We ran r²SCAN on BiRuSc$_{2}$ (No. 123) and found that its interband ε2 (3 eV) is 17 and its interband ε2 (5 eV) is 8.5.
We ran r²SCAN on GaIr$_{2}$TiLa (No. 119) and found that its interband ε2 (3 eV) is 17 and its interband ε2 (5 eV) is 9.5.
We ran r²SCAN on Ca2RuZn6 (P-3m1) and found that its interband ε2 (0.5 eV) is 83, its interband ε2 (0.75 eV) is 59, its interband ε2 (1 eV) is 47, its interband ε2 (1.25 eV) is 34, its interband ε2 (1.5 eV) is 30 and its interband ε2 (2 eV) is 22.
We ran r²SCAN on Ga$_{2}$RhMg (No. 63) and found that its interband ε2 (0.5 eV) is 33, its interband ε2 (0.75 eV) is 33, its interband ε2 (1 eV) is 25, its interband ε2 (1.25 eV) is 24, its interband ε2 (1.5 eV) is 20 and its interband ε2 (2 eV) is 16.
When Pd$_{2}$ScGe$_{3}$ (No. 139) is calculated with r²SCAN, the interband ε2 (0.5 eV) is 84, the interband ε2 (0.75 eV) is 38, the interband ε2 (1 eV) is 29, the interband ε2 (1.25 eV) is 34, the interband ε2 (1.5 eV) is 35 and the interband ε2 (2 eV) is 25.
We ran r²SCAN on NiGaSi (P4/nmm) and found that its interband ε2 (0.5 eV) is 48, its interband ε2 (0.75 eV) is 27, its interband ε2 (1 eV) is 12, its interband ε2 (1.25 eV) is 7.1, its interband ε2 (1.5 eV) is 6.3 and its interband ε2 (2 eV) is 6.7.
When BiRh$_{4}$Y (No. 216) is calculated with r²SCAN, the interband ε2 (3 eV) is 13 and the interband ε2 (5 eV) is 9.5.
When BeYb$_{2}$Si$_{3}$ (No. 69) is calculated with r²SCAN, the interband ε2 (3 eV) is 14 and the interband ε2 (5 eV) is 12.
When Ni$_{12}$MoGe$_{3}$ (No. 123) is calculated with r²SCAN, the interband ε2 (0.5 eV) is 49, the interband ε2 (0.75 eV) is 52, the interband ε2 (1 eV) is 52, the interband ε2 (1.25 eV) is 64, the interband ε2 (1.5 eV) is 53 and the interband ε2 (2 eV) is 30.
When CrMnIrAl (F-43m) is calculated with r²SCAN, the interband ε2 (3 eV) is 14 and the interband ε2 (5 eV) is 8.6.
When In$_{3}$Au$_{4}$MgBa$_{2}$ (No. 115) is calculated with r²SCAN, the interband ε2 (3 eV) is 6.0 and the interband ε2 (5 eV) is 6.0.
We ran r²SCAN on Al$_{4}$Ga$_{4}$Ca$_{3}$ (No. 71) and found that its interband ε2 (3 eV) is 18 and its interband ε2 (5 eV) is 4.9.